1. α-cristobalite SiO2(101) with 4.9 single silanols per nm², C atom (in C6H18N3Zr; bonded to 3 H and N; one of 2 alike) of the adsorbed product of the step O-Zr(NEtMe)3* + NH3 → O-Zr(NH2)(NEtMe)2* + HNEtMe (earlier: Zr(NEtMe)4 binds at O-H and loses NEtMe as HNEtMe), coverage 0.61 per nm²: HSE06 ΔSCF on r2SCAN+rVV10 geometries (remark: its lab check passed, but had no case like this; the product may have lower forms) E_B(C 1s) (adsorbate-free surface E_vac = 0, calibrated to one experimental line) 290.80 eV